crystal & space group & system & method & remark & result \\
\hline
CaMgP(100) slab & I4/mmm, No. 139 & 10.2 Å thick film & DFT-HSE06 & doubtful: it includes the strain energy of another functional's geometry & surface energy per unit area 1.03 J/m^2 \\
TaSiP & P4/nmm, No. 129 & - & mBEEF & doubtful: it includes the strain energy of another functional's geometry & ΔE$_f$ -0.54 eV per atom \\